Zr₄BN₃ in Cmmm, No. 65, (201) surface plane
functional: r2SCAN meta-GGA
WF: 2.84 eV

scheelite-type CaMoO₄ in I4₁/a, No. 88
functional: derived from HSE06, and from the study of self-trapping (r2SCAN, with the carrier's self-interaction removed), with any spin-orbit correction
calculated electron polaron level relative to the valence band maximum, with any spin-orbit correction to E_g: 3.37 eV

Ca₂Ni₁₂Si₇ in P-6, No. 174, (10-10) surface plane
functional: RPBE
non-dissociative N₂ adsorption energy with the RPBE functional: -0.17 eV

Sr2Ag2ZrS5 in C2/m
functional: HSE06 hybrid DFT
calculated lowest direct bandgap: 1.47 eV
calculated fundamental gap including spin–orbit effects: 1.15 eV

PbBiSe2F in P4/nmm
functional: r2SCAN+rVV10
elastic shear modulus: 22 GPa
elastic modulus: 57 GPa

Cs₂TeSe₂ in Cmc2₁, No. 36
functional: r2SCAN+rVV10
heat of formation: -1.04 eV atom⁻¹

Ba₂Zr₃S₈ in C2/m, No. 12
functional: r2SCAN+rVV10
elastic shear modulus: 14 GPa
elastic modulus: 39 GPa

Mn₄Fe₂Ga₃ in I4/mmm, No. 139
functional: r2SCAN meta-GGA
incompressibility: 99 GPa

CdGa₂SnAs₄ in I-42m, No. 121, Si_{Cd}
functional: a hydrogen-like model (on r2SCAN+rVV10's band mass)
remark: a hydrogen-like estimate
depth of the defect donor level from the conduction band edge (HSE06 hybrid functional): 0.00 eV
HSE06 energy separation between the deepest defect level and the nearest band edge: 0.01 eV

Cu₂SnTe₂S in Cmc2₁, No. 36
functional: HSE06+D3
net spin moment: 0.00 μ_B/atom

K₃GeTe₃ in C2/c, No. 15
functional: HSE06 hybrid DFT
calculated band gap: 1.94 eV

Hf₃GeO₈ in I-42m, No. 121, Mgᵢ
functional: r2SCAN, against HSE06's band edges
donor energy level below the bottom of the conduction band: 1.57 eV
deepest defect energy level (above the VBM or below the CBM, whichever is closer): 1.57 eV

NiSeO₄ in Cmcm, No. 63, neutral V_{O}
functional: r2SCAN+U with the RPA's correction
RPA-corrected E_f(V_O): 1.01 eV

ErNi4In in F-43m
functional: r2SCAN meta-GGA
heat of formation: -0.40 eV atom⁻¹

LuYO2(O2) in P3m1
functional: r2SCAN+rVV10
net spin moment: 0.00 μ_B/atom

In₅P₃Te₃ in Pmm2, No. 25
functional: HSE06 hybrid DFT
net spin moment: 0.00 μ_B/atom